Calculated properties

Cu2MgSiTe4 (space group I-42m, #121), 600 K by r2SCAN+rVV10 => lattice thermal conductivity within one 100 nm grain (a) 1.7 W/(m K), lattice thermal conductivity within one 100 nm grain (b) 1.7 W/(m K), lattice thermal conductivity within one 100 nm grain (c) 1.3 W/(m K)
ZrNBr (space group R-3m, #166), 300 K by r2SCAN+rVV10 => lattice thermal conductivity within one 100 nm grain (a) 12 W/(m K), lattice thermal conductivity within one 100 nm grain (b) 12 W/(m K), lattice thermal conductivity within one 100 nm grain (c) 0.67 W/(m K)
CuCoGeS4 (space group Imma, #74), 300 K by r2SCAN meta-GGA => lattice thermal conductivity within one 100 nm grain (a) 5.7 W/(m K), lattice thermal conductivity within one 100 nm grain (b) 5.3 W/(m K), lattice thermal conductivity within one 100 nm grain (c) 5.2 W/(m K)
Sc3GaO6 (space group R-3), at 300 K by r2SCAN meta-GGA => lattice thermal conductivity within one 100 nm grain (a) 7.9 W/(m K), lattice thermal conductivity within one 100 nm grain (b) 7.9 W/(m K), lattice thermal conductivity within one 100 nm grain (c) 7.0 W/(m K)
BaAu2SnSe3S (space group P1, #1), 300 K by r2SCAN+rVV10 => lattice thermal conductivity within one 100 nm grain (a) 0.58 W/(m K), lattice thermal conductivity within one 100 nm grain (b) 0.63 W/(m K), lattice thermal conductivity within one 100 nm grain (c) 0.64 W/(m K)
TiGe2O6 (space group C2/c, #15), 600 K by r2SCAN meta-GGA => lattice thermal conductivity within one 100 nm grain (a) 1.4 W/(m K), lattice thermal conductivity within one 100 nm grain (b) 1.5 W/(m K), lattice thermal conductivity within one 100 nm grain (c) 2.3 W/(m K)
Na4SiO4 (space group P-1, #2), 600 K by r2SCAN meta-GGA => lattice thermal conductivity within one 100 nm grain (a) 1.7 W/(m K), lattice thermal conductivity within one 100 nm grain (b) 1.6 W/(m K), lattice thermal conductivity within one 100 nm grain (c) 1.7 W/(m K)
KAsO2 (space group Pbcm, #57), 300 K by r2SCAN meta-GGA => lattice thermal conductivity within one 100 nm grain (a) 0.55 W/(m K), lattice thermal conductivity within one 100 nm grain (b) 1.2 W/(m K), lattice thermal conductivity within one 100 nm grain (c) 4.5 W/(m K)